Calculations on the transition state for conversion of TaH$_3$(CH$_3$O)$_2$ and H$_2$ into TaH$_4$(CH$_3$O) and CH$_3$OH by homogeneous vapor-phase protonolysis (singlet PES) with ωB97X-D3(BJ) yield a r_H–O (forming bond) of 1.14 Å and a MBO of the forming H–O bond of 0.50.
With B3LYP-D4/C-PCM with no outer waters, we obtain for [Ca(SO$_4$)(OH)(H$_2$O)$_5$]- in aqueous media (distorted pentagonal bipyramidal, singlet, ligand bound by 1 sulfuryl O; ligand, in any protonation state: sulfate) a largest harmonic wavenumber of 3845 cm^-1.
Calculations on the 102 O atoms in amorphous gallium zinc oxide with an atomic Ga:Zn ratio of 5:1 (quenched, defect-free, sample ID 3) with LAK on r2SCAN geometries (remark: such values missed their lab check; a learned potential made the glass) yield an average absolute nuclear quadrupole coupling constant C_Q of ¹⁷O across all sites of 4.58 MHz, a site-averaged magnitude of the ¹⁷O NMR quadrupolar coupling C_Q (3 sites with 2 metal atoms in the first coordination shell) of 4.80 MHz, a site-averaged magnitude of the ¹⁷O NMR quadrupolar coupling C_Q (84 sites with 3 metal atoms in the first coordination shell) of 4.86 MHz and a site-averaged magnitude of the ¹⁷O NMR quadrupolar coupling C_Q (15 sites with 4 metal atoms in the first coordination shell) of 2.96 MHz.
Calculations on an O atom (bonded to 3 Ga at 1.83 to 2.00 Å) in amorphous In-Ga oxide (In:Ga = 1:5) (defect-free, quenched sample 6) with LAK on r2SCAN geometries (remark: such values missed their lab check; a learned potential made the glass) yield a ¹⁷O quadrupolar coupling constant C_Q of 5.58 MHz.
With r2SCAN molecular dynamics, we obtain for one impact of a neutral 25 eV Ar atom on hydroxylated monoclinic HfO2(001), with 7.6 bridging OH per nm², after adding 7.6 HF per nm² (incident along the normal, aimed at a point 0.1 Å from the highest Hf atom, on a line that passes 0.70 Å from F at the top and 1.99 Å from H at the top, slab at 0 K, depths below the host's highest atom, negative above it) (remark: the total energy wasn't well conserved; one trajectory, not a mean) a ΔE$_{pot}$(t = 78.7 fs) of 12.51 eV, a ΔE$_{pot}$(t = 96.8 fs) of 11.28 eV, a ΔE$_{pot}$(t = 113.6 fs) of 11.91 eV, a ΔE$_{pot}$(t = 145.9 fs) of 11.32 eV, a ΔE$_{pot}$(t = 162.1 fs) of 11.18 eV and a ΔE$_{pot}$(t = 202.7 fs) of 10.26 eV.
Calculations on antisite disorder in RuAl in Pm-3m (long-range order parameter 0.75, where 1 is ordered and 0 random, begun with parallel moments) with PBEsol yield a site-averaged absolute magnetic moment of 0.03 μ_B and a maximum absolute atomic magnetic moment of 1.25 μ_B.
With one-shot HSE06 on r2SCAN+rVV10 orbitals and geometries, we obtain for an antipolar o-HfO$_2$ (001) film (Pbca, freestanding, 6 cation layers thick) (10.0 × 5.2 × 5.0 Å cell setting, bare surfaces, 2 Hf replaced by Al in the 2nd cation layer and 1 O removed from the slab per 52 Å² cell) (remark: the same calculation in r2SCAN+rVV10 missed its lab check; includes a move of the O vacancy to the surface; the doped film is only metastable with the dopants in the middle) an Al segregation energy with respect to the middle of the slab (negative values favor segregation) of -1.088 eV per Al.
With HSE06 on r2SCAN+rVV10 geometries, we obtain for rs-GaN with 16.7 cation% Be and 16.7 cation% Si (no applied stress, one SQS realization with cell contents Ga$_{32}$Be$_8$Si$_8$N$_{48}$) (remark: the same calculation in r2SCAN+rVV10 missed its lab check) a relative energy (wurtzite phase = 0) of 905.5 meV per formula unit.
Calculations on the reaction SiH4(g) → SiH3* + H* (dissociative adsorption; SiH3 goes to the Sb atom and H to the Al atom) at two bonded surface atoms (bare Al and bare Sb) on clean AlSb(110) (1.61 nm² cell) with r2SCAN+rVV10 (remark: this method missed its lab check on barriers) yield an activation energy from the adsorbed state of 1.07 eV, an E$_{TS}$ − E(separated reactants) of 0.67 eV, an activation energy of the reverse reaction of 1.27 eV and an energetic span of the reaction path (largest rise from any state to a later one) of 1.07 eV.
With HSE06 on r2SCAN geometries, we obtain for an O atom (bonded to 1 In and 3 Zn; 3.05 Å from the defect) at an O vacancy holding two H (charge +2; as one H on metal and a hydroxyl; the missing O was bonded to 1 In, 1 Ga and 2 Zn; nearest metals Ga at 1.9 Å, Zn at 2.0 Å, In at 2.6 Å, Ga at 3.3 Å and Zn at 3.5 Å) in In-Ga-Zn oxide (amorphous, 1:1:4 metal atomic ratio) (remark: such values missed their lab check; a learned potential made the glass; the structure isn't a minimum in HSE06) a ¹⁷O quadrupolar coupling constant C_Q of 3.22 MHz.
With HSE06, we obtain for Ga vacancy (V_Ga) near the heterojunction of pseudomorphic Al$_{0.5}$Ga$_{0.5}$N with GaN(0001) (1.6 Å from interface 1 toward the Al$_{0.5}$Ga$_{0.5}$N interior, Ga-face ((0001)) GaN abutting Al$_{0.5}$Ga$_{0.5}$N, 4 N neighbour shell) (remark: one site in one model; the defect moves or rebonds away from this site; a broken-symmetry spin state; this method missed its lab check) a U_eff = E(q+1) + E(q−1) − 2E(q) at q = +2 of -0.32 eV and a U_eff = E(q+1) + E(q−1) − 2E(q) at q = +1 of 0.02 eV.
With r2SCAN+rVV10, we obtain for acetic acid adsorbed on α-cristobalite SiO2(101) with 4.9 Cl per nm² (coverage 0.61 per nm², intact) a deformation energy of the substrate of 0.06 eV, an energy cost of distorting the adsorbate from its free geometry to its adsorbed geometry of 0.01 eV, an interaction energy of the deformed adsorbate and surface of -0.53 eV and an E$_c$^nl contribution to E$_{ads}$ of -0.24 eV.
With RPBE//r2SCAN+rVV10, we obtain for the etch step (*Ge)3GeH + Br(g) → (*Ge)3Ge• + HBr(g) (Br• taking H) on Ge(111), with one H on each top Ge atom (1.25 nm² cell) (remark: not checked against measurements; without the halogen atom's spin-orbit coupling) a relative energy of the separated products (separated reactants = 0) of -0.91 eV and a reaction energy from separated reactants to adsorbed products of -0.94 eV.
With DD-r2SCAN, we obtain for P on Si's site next to interstitial O in beta-Si3N4 in P63/m (net spin 1 μB at charge 0 and 0 μB at charge -1) (remark: it has rearranged away from the named sites) an acceptor ionization energy (-/0) of 2.28 eV and an E$_{CBM}$ - E(-/0) of 4.68 eV.
Calculations on gas-phase ligand exchange between Ru(CH$_3$)$_2$Cl$_2$ and Al(CH$_3$)$_3$ to form Ru(CH$_3$)$_3$Cl and Al(CH$_3$)$_2$Cl with PW6B95-D3(BJ) on a saddle from the learned potential OrbMol-v2 (remark: not checked against measurements; DFT didn't confirm this saddle) yield an electronic energy change from the separated reactants to the transition structure on the singlet potential energy surface of -53.6 kJ/mol.
Calculations on Y_i in amorphous Ta$_4$N (largest-void insertion with ionic relaxation, mean of the per-site values) with PBEsol on r2SCAN geometries (remark: the same calculation in r2SCAN missed its lab check; a learned potential made the glass; single hops understate the barrier to diffusion) yield a minimum migration energy for one hop of 2.68 eV and an E$_{sol}$ at the saddle point of the easiest hop, referenced to bulk Y of 3.81 eV.
With r2SCAN on r2SCAN+rVV10 geometries, we obtain for I-substituted 2H-MoTe$_2$ (P63/mmc, 1% of Te replaced, N_I = 2.6×10²⁰ cm⁻³) (ordered uncharged dopants in a bulk layered crystal, r2SCAN+rVV10-optimized lattice of the undoped material, spin-orbit effects ignored) (remark: not checked against measurements) a relative band velocity at E$_F$ (doped/undoped, with the dopant-array band-folding correction) of 1, a spectral weight of the unfolded band at the Fermi surface of 96 %, an I-projected weight of the band at E$_F$ of 0.3 % and a fraction of the band on the replaced host atom prior to doping, at the Fermi surface of 0.2 %.
With PBEsol, we obtain for the Br adatom on the (111) surface of copper in Fm$\bar{3}$m, #225 (non-reconstructed (557) slab, terraces 12.4 Å across, Br at the (100)-type close-packed step, line density 1/(7.6 Å), Br–Cu bonds: 2 to the step edge) a vertical distance above the unrelaxed step edge of 1.82 Å, a lateral offset from the unrelaxed step edge toward the lower terrace of 0.48 Å and a closest Br-Cu contact of 2.35 Å.
With HSE06 ΔSCF on r2SCAN+rVV10 geometries, we obtain for a C atom (in C8H21N2Si; bonded to N and 3 C; C-N 1.48 Å, C-C 1.53 Å) of reacted SiH2(NHtBu)2 (split into C8H21N2Si (on Si) and H (on Si)) on Si(100)-p(2×2) (clean, buckled dimers) (adsorption density 0.42 nm⁻²) (remark: its lab check passed, but had no case like this; other products may be lower) an E$_B$(C 1s) (adsorbate-free surface E$_{vac}$ = 0, calibrated to one experimental line) of 291.63 eV.
Calculations on H elimination from adsorbed SiH$_3$N(CH$_3$)$_2$ to adsorbed SiH$_2$N(CH$_3$)$_2$ on Si-terminated PtSi(011) (lattice axes b < a < c) carrying 5.1 F/nm² (1.58 nm² of surface per periodic cell) with harmonic transition-state theory on r2SCAN+rVV10//rev-vdW-DF2 (remark: the same calculation in rev-vdW-DF2 missed its lab check on clean surfaces' barriers; the surface itself rearranges; the layer rearranges into a higher form than its reference, and a lower one may exist; any barrier to entering the layer is left out; DFT didn't follow the whole path; may be too fast, as any rise to the separated fragments isn't counted) yield a log10(s$_r$) at 300 °C, with s$_r$ the reactive sticking coefficient without blocking by the layer of -3.2.
With r²SCAN, we obtain for P hopping between interstitial positions in TiAlN$_2$ in I4$_1$/amd, #141 (at the highest saddle of 3D diffusion from the kick-out minimum (P in the N site), P with 2 N, 1 Al and 1 Ti nearest neighbours, displaced Al host atoms) (remark: rough, from a coarse k-mesh) a defect relaxation volume of 22.0 Å3.
With LAK on r2SCAN+rVV10 geometries, we obtain for 2H-MoTe2 (P63/mmc) with Br on 2.08% of the Te sites (5.4×10²⁰ cm⁻³) (bulk layered crystal, periodic array of neutral dopants, at the undoped r2SCAN+rVV10 lattice, site symmetry m, no spin-orbit coupling) (remark: not checked against measurements; another form is close in energy, and other methods may prefer it) a valence-band shift ΔE$_v$ relative to the undoped crystal, aligned at the host cores of -0.027 eV, a retained spectral weight at the valence band maximum (VBM) of 97 %, a Br character at the top of the valence band of 0.1 %, a valence-band-edge spin splitting ΔE$_v$ (minority − majority) of 0.021 eV, a change in CBM energy due to doping, with the host atom cores as reference of -0.017 eV and a remaining spectral weight at the bottom of the conduction band of 94 %.
With r2SCAN+rVV10, we obtain for a shorted metal-ferroelectric-metal structure of Pca2_1 Hf$_{0.5}$Zr$_{0.5}$O$_2$(001) with Ta-terminated TaN(111) as top and bottom electrodes (8 cation planes thick, ordered alloy, rock-salt TaN strained to fit the film, abrupt single-domain model, polarization counted from cubic fluorite, with 1/2 O removed and 1/2 F added for each outermost cation at its top interface) (remark: not checked against measurements; an electrode reconstructed) a Φ$_{Bn}$(P↑) − Φ$_{Bn}$(P↓), averaged over both interfaces of -0.27 eV, a net energy change on reversing the polarization from down to up of -0.40 J/m^2 and a top-electrode bias that makes the up and down polarization states degenerate, to first order of 0.33 V.
With HSE06, we obtain for a defect pair of C on the O site and C on the O site ($\mathrm{C_{O}}$–$\mathrm{C_{O}}$) in α-aluminium oxide in R$\bar{3}$c, #167 (charge 0, spin 1, about C1 symmetry, nucleus: Al with 5 O at 1.86 to 2.01 Å and 1 C at 1.98 Å, 1.98 Å from the atom with the most spin, mean of 2 alike) a ²⁷Al quadrupolar coupling constant of -7.46 MHz, a nuclear quadrupole coupling asymmetry η of 0.78, a net spin within the atom's Voronoi cell of 0.067 electrons, a net s-electron spin within the atom's projector augmented-wave sphere of 0.017 electrons, a PAW-sphere p spin population of the atom of 0.025 electrons and a N$_d$↑ − N$_d$↓ in the atom's PAW sphere of 0.012 electrons.
Calculations on the reaction Cu(PEt3)* + Cl* → Cu vacancy + CuCl(PEt3)(g) at a top Cu atom (originally bonded to 3 Cl) on CuCl(110) (simulation cell with a 1.60 nm² cross-section parallel to the surface) with r2SCAN+rVV10 (remark: not checked against measurements; the whole slab distorted, so it may not be the real surface) yield a desorption energy of the etching product of 2.10 eV.
With LC-ωPBE-D3(BJ)/SMD//B3LYP-D4, we obtain for aqueous-phase scission of the scandium–nitrogen bond in Sc(OH)$_2$(H$_2$O)-NHSc(OH)$_2$(H$_2$O) (a molecular model for ScN) by HF (plus 3 explicit H2O, etchant conc. 1 M, route beginning with attachment of the incoming group to the metal) (remark: this method missed its lab check; includes the metal's uptake of water; the metal may hold too few waters; forms with a further bridge, which can be much lower, were left out) a Gibbs energy of activation Δ‡G for TS1 measured from the isolated reactants (formation of the Sc-F bond, 25 °C) of -54.2 kJ/mol, a ΔG(TS2, Sc–N cleavage + H transfer) vs. separated reactants at 25 °C of -58.2 kJ/mol and a G$_{rel}$ of the product complex (25 °C, reference: infinitely separated reactants) of -172.2 kJ/mol.
Calculations on the copper impurity atom on the (111) facet of aluminium in Fm$\bar{3}$m, #225 (vicinal (332) face without reconstruction, 13.1 Å terraces separated by close-packed B ledges (triangular microfacets), one Cu solute per 8.5 Å of ledge, replacing an outermost-layer Al atom at the centre of the terrace) with PBEsol yield a Δz above the unrelaxed top layer of the terrace of -0.30 Å and a closest Cu-Al contact of 2.61 Å.
Calculations on interstitial P ($\mathrm{P_{i}}$) in vanadium disilicide in P6$_2$22, #180 (p(PH$_3$) = p(H$_2$) = 1 bar, assuming no compound formation) with PBEsol on rescaled r2SCAN geometries (remark: not checked against measurements) yield a log10 of the phosphorus solubility (atoms per host atom) at 100 °C of -50.7, a log10 of the phosphorus solubility (atoms per host atom) at 400 °C of -28.1 and a log10 of the phosphorus solubility (atoms per host atom) at 800 °C of -17.5.
Calculations on surface-bound CH$_3$N(CH$_3$)CH$_2$C(CH$_3$)O on aluminum-terminated NiAl(100) with rev-vdW-DF2 (remark: this method missed its lab check on binding energies) yield a harmonic Gibbs free energy of adsorption at 10 Pa and 200 °C of -1.75 eV, a harmonic Gibbs free energy of adsorption at 10 Pa and 300 °C of -1.42 eV and a harmonic Gibbs free energy of adsorption at 10 Pa and 400 °C of -1.09 eV.
With r2SCAN+rVV10, we obtain for a free-standing (001) film of 6 cation layers cut from antipolar orthorhombic (Pbca) HfO2 (indexed on a 10.0 × 5.2 × 5.0 Å cell, bare, doped with 1 Ti for Hf per 52 Å² cell, dopants in the second cation layer) (remark: not checked against measurements) an avg. effective CN of Ti of 5.5, an average bond length around titanium of 1.993 Å, a mean Bader charge q$_B$ of titanium of 2.31 e and a mean per-bond change in bond vector at large distances from the dopants of 0.01 Å.
Calculations on the gas-phase protolysis MoCl4 + PH3 → Mo(PH2)Cl3 + HCl with transition-state theory with Eckart tunneling on ωB97M-V//ωB97X-D3(BJ) (remark: this method missed its lab check on rates) yield a base-10 logarithm of the limiting high-pressure rate constant k$_∞$ in cm³ molecule⁻¹ s⁻¹ at 100 °C of -26.4, a base-10 logarithm of the limiting high-pressure rate constant k$_∞$ in cm³ molecule⁻¹ s⁻¹ at 200 °C of -23.6, a base-10 logarithm of the limiting high-pressure rate constant k$_∞$ in cm³ molecule⁻¹ s⁻¹ at 300 °C of -21.7 and a base-10 logarithm of the limiting high-pressure rate constant k$_∞$ in cm³ molecule⁻¹ s⁻¹ at 400 °C of -20.3.
Calculations on an O atom (bonded to 1 In and 2 Ga; 3.50 Å from the defect) at an O vacancy holding one H (charge -1; as H on metal; the missing O was bonded to 2 In and 1 Ga; nearest metals In at 1.6 Å, Ga at 1.8 Å, In at 2.5 Å, Ga at 3.1 Å and Ga at 3.3 Å) in amorphous indium gallium oxide with an atomic In:Ga ratio of 1:2 with HSE06 on r2SCAN geometries (remark: such values missed their lab check; a learned potential made the glass; metals trap two of the electrons, and in HSE06 such forms are almost never as stable as charge +1) yield a ¹⁷O quadrupolar coupling constant C_Q of 4.95 MHz.